Calculated properties

[HSEsol] LaAgAuGa2 [P4/nmm, tetragonal]: calculated energy band gap = 0.00 eV